Computed values

formula & symmetry & case & method & remark & electron affinity [eV] & observed \\
\hline
MgSe2 & Pnnm & (001) surface, ending in half a plane of MgSe2 over MgSe2, from the bulk band edges & hybrid DFT (HSE06) & - & 3.79 & - \\
orthorhombic CuGaTeS(101) surface & No. 24 & top layer Te, then Ga, from the bulk band edges & hybrid DFT (HSE06) & - & 3.97 & - \\
orthorhombic BaAu2SnS4(011) surface & No. 20 & top layer AuS2, then 2 S, from the bulk band edges & r2SCAN+rVV10 & - & 4.49 & - \\
BaC2O2N2 & R-3c & (10-110) surface, ending in O over N, from the bulk band edges & hybrid DFT (HSE06) & - & 0.85 & - \\
monoclinic Na3GaB4O9(100) surface & No. 11 & top layer Na, then 2 O, from the bulk band edges & hybrid DFT (HSE06) & - & 0.15 & - \\
orthorhombic MgCd2S3(100) surface & No. 36 & top layer CdS, then MgS, from the bulk band edges & hybrid DFT (HSE06) & - & 4.10 & - \\
Mg3N2 & Ia-3 & (111) surface, ending in 3 Mg over 3 Mg and 6 Mg, from the bulk band edges & DFT (r2SCAN) & - & 1.52 & - \\
triclinic Cu2C3N3H5I2(-111) surface & No. 2 & top layer H, then N, from the bulk band edges & hybrid DFT (HSE06) & - & 2.70 & - \\
HgCdTe2 & Cm & (010) surface, ending in HgCdTe2 over HgCdTe2, from the bulk band edges & hybrid DFT (HSE06) & - & 4.67 & - \\
tetragonal bismuth oxytelluride (Bi2O2Te) & No. 139 & (001) surface plane, top layer a half-occupied layer of Te, then Bi, from the bulk band edges & DFT (r2SCAN) & - & 4.74 & - \\
Cu2ZnO4 & Fd-3m & (311) surface, ending in O (out of 3 O) over Cu, from the bulk band edges & hybrid DFT (HSE06) & - & 6.47 & - \\
sulfoapatite Ba10(PO4)6S(0001) surface & - & top layer Ba, then 3 O, from the bulk band edges & DFT (r2SCAN) & - & 0.34 & - \\
triclinic samarium borate(010) surface & - & top layer O, then O and SmB, from the bulk band edges & hybrid DFT (HSE06) & 4f levels left out & 1.42 & - \\
breyite (calcium metasilicate) & No. 2 & (001) surface plane, top layer 2 O, then O, from the bulk band edges & DFT (r2SCAN) & - & 0.98 & - \\
Co3S4 & Fd-3m & (100) surface, ending in half a plane of Co over 2 S, from the bulk band edges & DFT (r2SCAN) & - & 5.29 & - \\
α-PbO2-type tin dioxide(010) surface & No. 60 & top layer 2 O, then Sn, from the bulk band edges & hybrid DFT (HSE06) & - & 5.62 & SnO2 (P42/mnm): electron affinity = 4.8 eV \\
monoclinic Ba2CrO4(001) surface & No. 14 & top layer Ba, then O, pattern: 1 of 2 that end so, from the bulk band edges & r2SCAN+U & - & 0.43 & - \\
monoclinic sodium hexafluorogallate (Na3GaF6) & No. 14 & (10-1) surface plane, top layer F, then F, from the bulk band edges & hybrid DFT (HSE06) & - & 1.41 & - \\
triclinic C20H26MnN4O12S2(1-10) surface & No. 2 & top layer H (out of MnC2H4N2O4), then C (out of C4O), HN (out of H2N), C (out of CH2), H (out of HO2), C (out of CH) and CH, from the bulk band edges & r2SCAN+rVV10 & - & 3.95 & - \\
SrRh2O6 & P-31m & (10-11) surface, ending in 2 O over Rh, from the bulk band edges & hybrid DFT (HSE06) & - & 5.48 & - \\